Calculated properties

Crystal; Symmetry; System; Theory; Remark; Result
Pb2ZrTiO6 (lead zirconate titanate 50/50); I4mm; Pb vacancy diffusion, ion charge: 2, path: the easiest that leads in all three directions; r2SCAN on a learned potential's paths; -; energy barrier for 3D migration 3.53 eV
BaCaNiGa; R3m; -; r2SCAN+rVV10; -; "first-neighbor distance r(Ni–Ga) 2.43 Å; first-neighbor distance r(Ca–Ga) 3.04 Å; first-neighbor distance r(Ba–Ni) 3.32 Å"
stannite Cu2CdSiTe4; -; P at the Si position; r2SCAN+rVV10 with HSE06 band edges; -; FWHM at 300 K of the luminescence from electron capture by a centre of charge +1 0.19 eV
V3CrMn4; P4/mmm; (001) surface, Mn termination above V, Mn, V, Mn and V; r2SCAN meta-GGA; -; work function 3.86 eV
KCuZrSe3; Cmcm; (010) surface, a half layer of K termination above 2 Se; r2SCAN meta-GGA; -; mean of the two principal surface stresses (tension positive) -0.1 N/m
Ag2TiF6 (silver hexafluorotitanate); P4_2/mnm; Ga at the Ti position; r2SCAN with HSE06 band edges; further charges may be stable; FWHM at 300 K of the luminescence from electron capture by a centre of charge 0 0.61 eV
ScSbSe3; P2_1/m; Sb self-interstitial; r2SCAN+rVV10 with HSE06 band edges; further charges may be stable; FWHM at 300 K of the luminescence from electron capture by a centre of charge +3 0.21 eV
Bi3SeS3; P2_1/m; (100) surface, Bi termination above 2 S; r2SCAN+rVV10; -; mean of the two principal surface stresses (tension positive) -0.5 N/m
Al8SbAs7; F-43m; Mg at the Al position, 16e position (0.13, 0.13, 0.13), grown under conditions most conducive to this defect; r2SCAN with HSE06 band edges; further charges may be stable; "charge-state 0 formation energy (E_F at the VB maximum) 1.18 eV; charge-state -1 formation energy (E_F at the VB maximum) 1.64 eV"
SrPTe3; P2_1/c; self-trapped electron; r2SCAN+rVV10; no self-trapped carrier was found; E_ST 0.00 eV
tetragonal pentavanadium trisilicide; -; neutral Si-site vacancy, Wyckoff 4a, (x, y, z) = (0, 0, 0.25), Si-rich chemical potentials; r2SCAN meta-GGA; -; defect formation energy 3.11 eV
Cu2Al2TeS3; C2; (20-1) surface, ending in S over Al, from the bulk band edges; HSE06 hybrid DFT; -; EA 3.79 eV
RuZr0.5Si0.5; Pm-3m; random alloy; r2SCAN meta-GGA; -; heat of formation -0.68 eV atom⁻¹
Bi4Ge3O12 (bismuth orthogermanate); I-43d; Ni at the Ge position; r2SCAN with HSE06 band edges; further charges may be stable; "unpaired electron number in the q = +1 state 5; unpaired electron number in the q = 0 state 4; unpaired electron number in the q = -1 state 3; unpaired electron number in the q = -2 state 2; unpaired electron number in the q = -3 state 1; unpaired electron number in the q = -4 state 0.00"
WSe2; -; Cu migration by the interstitial mechanism, bulk 2H, charge +1; HSE06 hybrid DFT; this method missed its lab check; E_mig (within the (0 0 1) plane) 0.43 eV
RbSm(CO3)2; C2/c; (11-1) surface, SmCO3 termination above O; r2SCAN meta-GGA; -; surface energy γ 0.65 J/m²